Calculations on P on In's site in In3AlAs4 (space group P-43m) (an ordered alloy) with hybrid DFT (HSE06) yield a distance from the P atom to its nearest neighbour, As (charge +2) of 2.38 Å and a displacement of the P atom from the lattice site (charge +2) of 0.02 Å.

With hybrid DFT (HSE06), we obtain for phosphorus at an interstitial site ($\mathrm{P_{i}}$) in GeAsSe (space group Pnna) a distance from the P atom to its nearest neighbour, As (charge +1) of 2.33 Å, a distance from the P atom to its nearest neighbour, Se (charge 0) of 2.24 Å and a distance from the P atom to its nearest neighbour, Se (charge -1) of 2.22 Å.